With DFT (PBE), we obtain for BaZrO$_{2}$Cl$_{2}$ in P4mm (P = 4 GPa) a m$_{e}$* of 0.71 m_0.